Calculated properties

ordered PdIn0.5Al1.5 (space group #42), in the unit cell of Cu2InAl3; PBEsol; mean distance to the nearest neighbour 2.566 Å; mean distance from the Pd site to its 10 nearest neighbours 2.600 Å
vanadium(III) oxyfluoride (space group #14), +0.5% strain applied along the [001] axis; CHGNet 0.3.0 (machine-learned potential); volume 11 Å³ per atom